First-principles data

Q: What does HISS give for the neutral point defect O(i) in La2H5 (No. 141) (28-atom simulation cell) (remark: doubtful: the average over energy may be far from the value at the Fermi level itself, and can even change the other way)?
A: The electronic density of states near the Fermi level (within about 0.4 eV) is 0.088 states/eV per atom.

Task: estimate the HSE06 hybrid DFT result for Hf5Ru6Sn(001) surface (No. 71) (13.6 Å thick film).
Answer: electronic density of states near the Fermi level (within about 0.2 eV) 0.336 states/eV per atom

Q: What does r2SCAN meta-GGA give for the neutral point defect V(Pt) (site 2 of 4) in YPt9Ga2 (No. 123) (24-atom simulation cell)?
A: The mean outward NN displacement Δr around the defect is -0.068 angstrom and the maximum host-atom displacement Δr_max is 0.132 angstrom.

Q: What does HSE06 hybrid DFT give for the neutral point defect Kr(i) in BaCa (No. 166) (Ca-rich limit, 32-atom supercell) (remark: doubtful: it includes the strain energy of another functional's geometry)?
A: The formation energy is 1.88 eV.

Task: estimate the DFT (PBEsol) result for Nb3WPt2Al6 (No. 160).
Answer: bulk modulus B_0 187 GPa

Task: estimate the HSE12s result for Nb2IrCo3(10-10) surface (No. 194) (4.1 Å thick film).
Answer: calculated energy band gap 0.00 eV

Task: estimate the r2SCAN meta-GGA result for TiV5Mn4(110) surface (No. 123) (8.1 Å thick film).
Answer: E_vac − E_F 4.68 eV

Q: What does vdW-DF3-opt2 give for Sc2Ru3Al(010) surface (No. 65) (6.6 Å thick film) (remark: doubtful)?
A: The electronic density of states near the Fermi level (within about 0.2 eV) is 1.193 states/eV per atom.

Q: What does HSE06 hybrid DFT give for Ba4ZnHgO6 (No. 9)?
A: The mixing energy relative to Ba2ZnO3 and Ba2HgO3 in the C2/c structure is 9.468 meV per atom.

Q: What does HSE06 hybrid DFT give for RbKOsO2F4 (No. 8)?
A: The mixing energy relative to K2OsO2F4 and Rb2OsO2F4 in the C2/m structure is 3.178 meV per atom.

Task: estimate the DFT-LDA result for BaAlSiF (No. 129) (remark: doubtful: it includes the strain energy of another functional's geometry).
Answer: formation energy per atom -1.77 eV per atom

Q: What does rMS-RPBEl give for Ti5As2S (Pbam)?
A: The electronic density of states near the Fermi level (within about 0.4 eV) is 0.697 states/eV per atom.

Q: What does r2SCAN meta-GGA give for BaZrPd2Sb2(10-10) surface (No. 164) (11.8 Å thick film)?
A: The electronic density of states near the Fermi level (within about 0.2 eV) is 0.339 states/eV per atom.

Task: estimate the r2SCAN meta-GGA result for La2Pt4Ga3Si (No. 21).
Answer: length of lattice vector c 10.07 angstrom

Task: estimate the HSE03 result for the (11-20) surface of PdNiIn2Bi (P3m1) (6.7 Å film) (remark: doubtful: it includes the strain energy of another functional's geometry).
Answer: surface formation energy 0.67 J/m^2

Task: estimate the r2SCAN+D3(BJ)-ATM result for the point defect As(Te) (site 1 of 4) in HfTiSe2Te2 (No. 156) (site fraction 1/12).
Answer: substitutional energy 0.66 eV